Calculated properties

Q: What does r2SCAN give for the (11-20) surface of RuB in P-6m2 (8.5 Å film)?
A: The surface energy per unit area is 3.14 J/m².

Task: estimate the MACE-MPA-0 (machine-learned potential) result for intermetallic Fe2Co2Al in R-3m.
Answer: wavenumber of the lowest-lying optical phonon at the Brillouin zone centre (negative if imaginary) 180.4 1/cm

Q: What does r2SCAN give for the (0 1 0) face of Sc2Zr2O7 (scandium zirconium oxide) in C2/m (4.4 Å thick film)?
A: The surface energy per unit area is 1.24 J/m².

Task: estimate the r2SCAN result for the (0 0 1) face of SiN2 in Pa-3 (11.1 Å thick film).
Answer: calculated min. direct gap 3.970 eV

Task: estimate the PET-MAD-S 1.6 (machine-learned potential) result for the (10-11) face of intermetallic PtAg2 in P-3m1 (6.9 Å thick film).
Answer: surface energy per unit area 1.47 J/m²

Task: estimate the r2SCAN result for the Ba(Sr) defect in SrPd4Si (strontium palladium silicide) in Pmma (1 out of 4).
Answer: lattice parameter along the a axis 7.894 Å, unit-cell parameter b 3.847 Å, unit-cell parameter c 7.236 Å, average nearest-neighbor distance at the 13-coordinate dopant site 3.302 Å and volumetric strain based on volume per atom 1.670 %

Task: estimate the PBEsol+DMFT result for Mn2FeTaO6 (manganese iron tantalum oxide) in R3.
Answer: max. long-lived d moment (PM state) 4.821 Bohr magnetons and max. d-shell μ_inst 4.839 Bohr magnetons

Q: What does SevenNet-l3i5 (machine-learned potential) give for the (0 0 1) face of Sc2ZrN3 (scandium zirconium nitride) in Immm (9.5 Å thick film)?
A: The surface energy per unit area is 1.94 J/m².